Calculated properties

According to r²SCAN+rVV10, LiHfZrRh2CuSn2 (space group R3m) (temperature: 300) has a r2SCAN-BTE phonon thermal conductivity at room temperature, maximised over all directions of 2.17 W/(m·K), a κL (avg., isotopically pure, 300 K, r2SCAN-BTE) of 2.04 W/(m·K), a fractional four-phonon contribution to the inverse lifetime of heat-carrying phonons at room temperature from Boltzmann transport theory at the r2SCAN level of 17.6 %, a κ-weighted median phonon MFP (r2SCAN, BTE, 300 K) of 16.6 nm, a κph,a (300 K, r2SCAN BTE) of 1.96 W/(m·K) and a BTE-calculated b-direction phonon thermal conductivity κph at room temperature in r2SCAN of 1.96 W/(m·K).